DFT results

orthorhombic NaAlGe3 (Pnma) was studied in HSE06+D3, where its volume per atom equals 20.4 Å3/atom. Within r2SCAN+rVV10, orthorhombic ZnIn2SnN4 (Pmn21) is found to have a magnetization M of 0.00 μB per atom. cubic GaCr2Te4 (Fd-3m) was studied in r²SCAN, where its volume per atom equals 27.5 Å3/atom. orthorhombic TeSeO4 (Pnma) was studied in HSE06, where its calculated VBM–CBM gap equals 4.48 eV. A (010)-oriented surface of orthorhombic Al5Sb3Te3 (Pmm2) was studied in r2SCAN+rVV10, where its γ_surf equals 0.71 J/m2. Within r²SCAN, Rh6Sn5Bi (P31m) is found to have a calculated VBM–CBM gap of 0.00 eV. tetragonal Sc4HfN5 (I4/m) was studied in PBEsol, where its mass per unit volume equals 6.38 g/cc, its formation energy ΔEcp relative to the most competing phases equals -1 meV per atom and its electronic density of states at the Fermi level N(EF) equals 0.14 per eV per atom. Within r²SCAN, trigonal TiNb2O6 (P321) is found to have an E_form of -2.92 eV/atom. Zn3WN4 (Pmn21) was studied in HSE06, where its E_form equals -0.29 eV/atom. Within HSE06, monoclinic HgSbO3 (C2/m) is found to have a magnetization M of 0.00 μB per atom. The (211) surface of Fe3Sn (Pm-3m) was studied in r²SCAN, where its γ_surf equals 1.59 J/m2. Ti4C2N (Cmmm) was studied in r²SCAN, where its E_form equals -1.22 eV/atom. In experiments on TiC (fcc, Fm-3m), the density is 4.93 g/cm³. Within HSE06, B3 titanium monocarbide is found to have a calculated smallest direct band-gap energy Eg,dir of 1.11 eV and a mass per unit volume of 3.84 g/cc. A (0001)-oriented surface of trigonal La4Ti3O12 (P31c) was studied in r²SCAN, where its γ_surf equals 0.86 J/m2. Within r2SCAN+rVV10, tetragonal SrSe3 (P-421m) is found to have a magnetization M of 0.00 μB per atom. monoclinic Sr2Y4Cu2Fe2O13 (C2/c) was studied in r2SCAN+U, where its largest atomic magnetic moment equals 3.67 Bohr magnetons, its magnetization equals 0.00 T and its magnetic energy difference ΔE = E_other − EFM (lowest-energy other order) equals -9 meV per magnetic atom. tetragonal TiSn2O4 (P42/mbc) was studied in r2SCAN+U, where its volume per atom equals 15.4 Å3/atom. Within HSE06, BaCo2(AsO4)2 (R-3) is found to have a cutoff MFP giving half of the total lattice thermal conductivity at 300 K by the BTE with the HSE06 hybrid functional of 5.4 nm and a τ_4ph⁻¹/τ_tot⁻¹ for heat-carrying phonons at T = 300 K (HSE06, Boltzmann equation) of 15.0 %. A (211)-oriented surface of orthorhombic Ni3ZnAlGe5 (Immm) (spin-restricted) was studied in r²SCAN, where its work function Φ equals 4.55 eV. Within r²SCAN, orthorhombic BaCdSiO4 (Ama2) is found to have a volume per atom of 15.7 Å3/atom. rhombohedral CdGeS2 (R-3m) was studied in HSE06+D3, where its calculated VBM–CBM gap equals 0.97 eV. hexagonal YGaO3 (P63cm) (temperature: 300) was studied in r²SCAN, where its max. principal κL (300 K, BTE, r2SCAN) equals 14.47 W m⁻¹ K⁻¹, its isotope-pure κph at T = 300 K, averaged over directions (BTE, r2SCAN) equals 11.22 W m⁻¹ K⁻¹, its Γ_4ph/Γ_total of heat-carrying phonons at 300 K (r2SCAN, BTE) equals 4.8 %, its cutoff MFP giving half of the total lattice thermal conductivity at 300 K by the BTE with the r2SCAN meta-GGA equals 97.3 nm, its κ_lat along the a axis at 300 K from the phonon Boltzmann equation in r2SCAN equals 9.43 W m⁻¹ K⁻¹ and its lattice contribution to the thermal conductivity along b at 300 K (Boltzmann transport, r2SCAN meta-GGA) equals 9.43 W m⁻¹ K⁻¹. Ag3Ru4Te8Cl3 (Pmn21) was studied in r²SCAN, where its volume per atom equals 22.5 Å3/atom. Within r²SCAN, orthorhombic Ta3Ge (Cmcm) is found to have a volume per atom of 17.4 Å3/atom.